First-principles data

HSE06 gives Ba2ZnIn3 (Cm) a density of electronic states g(E) within roughly 0.2 eV on either side of the Fermi level of 0.388 states/eV per atom. LAK predicts that Zr3RhPd2Al3 (P-62m) (remark: doubtful: it includes the strain energy of another functional's geometry) has a ΔEf of -0.76 eV/atom.